ligand exchange [Sn(H₂O)₅]²⁺ + HPO₄²⁻ ⇄ [Sn(HPO₄)(H₂O)₃]⁰ + 2 H₂O in aqueous medium, ligand, in any protonation state: phosphate by r²SCAN-D4/SMD//B3LYP-D4 with 12 explicit outer waters (remark: the same calculation in ωB97M-V/SMD missed its lab check; the method's mean absolute error on like measurements is 1.9 log units) → log10 of the stability constant at 25 °C 4.1
Ne + Xe system (two neutral atoms in free space), lowest electronic state found, relative to the separated-atom limit by scalar-relativistic ωB97M-V (remark: the same calculation in r2SCAN missed its lab check on noble gases' repulsion below 80 eV) → V(r = 0.2 Å) 9626.7 eV, V(r = 0.25 Å) 5935.0 eV, V(r = 0.3 Å) 3941.2 eV, V(r = 0.35 Å) 2753.7 eV, V(r = 0.4 Å) 1964.7 eV, V(r = 0.45 Å) 1422.2 eV
beta-Si₃N₄, Pd_Si defect, net magnetization 1 μB (q = -3), 0 μB (q = -4) by DD-r²SCAN (remark: an unsure charge correction) → (3-/4-) defect level above the top of the valence band 5.20 eV, (3-/4-) defect level below the bottom of the conduction band 1.75 eV
B2 NiAl [Pm3̄m], Sb_Ni defect by RPBE (remark: not checked against measurements) → isotropic elastic dipole (positive for lattice expansion) 16.0 eV
H2S adsorbed on GaAs(110), with one OH on each top Ga and one H on each top As, coverage 0.74 per nm², intact by HSE06-D3//r²SCAN+rVV10 (remark: not checked against measurements; the surface is metastable, as it has a lower form; at best metastable, as a reacted form is lower in r2SCAN+rVV10) → electronic adsorption energy ΔE_ads, exothermic negative -0.46 eV
antipolar o-HfO₂ (Pbca), in-plane cell vectors of the polar phase's (011) plane scaled by -1% biaxial strain, own orientation of lowest energy by HSE06 on r²SCAN+rVV10 geometries (remark: not checked against measurements) → calculated bandgap energy 6.10 eV
AuIn₂ [Fm3̄m], Fuchs–Sondheimer p = 0, no grain-boundary scattering, averaged over orientations by RPBE + a Boltzmann size-effect model (remark: not checked against measurements; its bulk resistivity comes from a calculation that missed its lab check) → film resistivity ρ at t = 5 nm, T = 295 K 21.2 μΩ-cm, film resistivity ρ at t = 10 nm, T = 295 K 15.6 μΩ-cm, film resistivity ρ at t = 20 nm, T = 295 K 12.6 μΩ-cm, film resistivity ρ at t = 50 nm, T = 295 K 10.8 μΩ-cm
ordered Hf₀.₅Zr₀.₅O₂ [P1̄], Asᵢ defect, ordered phase of the alloy, optimal growth conditions for incorporation, As chemical potential 0 eV relative to its elemental reference by r²SCAN with HSE06 band edges (remark: a lower state may be missing; not checked against measurements) → defect formation energy E^f for a mid-gap Fermi level 4.27 eV
hexagonal SiC (4H, P6₃mc) with 1.0×10²¹ Ge atoms/cm³ occupying 2.08% of the Si positions, periodic array of neutral dopants, site beside 4 C (hexagonal), at the undoped r2SCAN lattice, site symmetry 3m by DFT-r2SCAN (remark: not checked against measurements; another form is close in energy, and other methods may prefer it) → mean bond distance between the germanium atom and its first neighbours 1.960 angstrom, shortest distance from Ge to an atom in its first coordination shell 1.958 angstrom, maximum nearest-neighbor (NN) distance d_max of Ge 1.966 angstrom, displacement Δr of Ge relative to the host lattice site 0.00 angstrom, avg. NN bond length of the replaced host atom (undoped) 1.888 angstrom, mean Δa/a_0 (free cell) 0.103 %
clean Au(111) single-crystal surface, ordered monolayer of the thiol C18H38S (R-SH → RS* + ½ H2, R = octadecyl), surface density 3.92 molecules per nm², 2 in each cell by optB88-vdW on rev-vdW-DF2 geometries (remark: not checked against measurements; noisy by about 0.05 eV; without the herringbone reconstruction) → substrate work function before coating 5.51 eV
a regular O atom near the interface of amorphous HfO2 on amorphous In2O3, 6.5 Å into the amorphous In2O3 from interface 1, total charge +1, reaction: O-H → H on another O, sought towards the channel's middle by HISS (remark: one path at one site in one model; the reactants have a lower arrangement; the products have a lower arrangement; not checked against measurements) → reaction energy 0.13 eV
gaseous GaMe2(AsH3), name: (arsine)dimethylgallium by binary-encounter-Bethe (BEB) theory on Hartree-Fock orbitals with an ωB97M-V threshold (remark: not checked against measurements) → total electron-impact ionization cross section at 8 eV 0.512 Å², total electron-impact ionization cross section at 10 eV 1.01 Å², total electron-impact ionization cross section at 12 eV 1.79 Å², total electron-impact ionization cross section at 15 eV 3.22 Å², total electron-impact ionization cross section at 20 eV 6.77 Å², total electron-impact ionization cross section at 30 eV 11.2 Å²
2H-WSe₂, As_W defect by DD-RSH-CAM (remark: a charge may not be stable; a further charge may be stable; this method missed its lab check) → lowest stable charge state -1 e
anatase (TiO₂), Ir_Ti defect, atoms exchanged with reservoirs of the pure elements by r²SCAN with HSE06 band edges (remark: not checked against measurements) → defect formation energy E^f for a mid-gap Fermi level 8.34 eV, thermodynamically stable charge state at E_F = E_VBM + E_g/2 1 e
a-In–Ga–Zn–O with cation ratio In:Ga:Zn = 1:1:2, Ga atom (neighbours O at 1.81, 1.88 and 1.88 Å; H at 1.56 Å; nearest metal Zn at 2.71 Å; 1.56 Å from the defect) at interstitial H (charge -1; as H on metal; nearest metals Ga at 1.6 Å, Zn at 1.9 Å, Zn at 2.3 Å, In at 3.0 Å and Zn at 3.2 Å) by LAK on r²SCAN geometries (remark: such values missed their lab check; a learned potential made the glass; usually not the lowest form at this charge; includes a lasting rearrangement of the glass) → ⁷¹Ga quadrupole coupling C_Q (eQV_zz/h) -17.2 MHz, quadrupole asymmetry parameter η 0.73
reaction Si2* → 2 Si* on Al-terminated γ-TiAl(110) by RPBE//rev-vdW-DF2 (remark: not checked against measurements) → energy of reaction with all species adsorbed separately 0.47 eV